{"formula": "strontium trisulfide (SrS3)", "sg": "Aea2", "xc": "DFT (r2SCAN)", "formation enthalpy [eV/atom]": -1.20}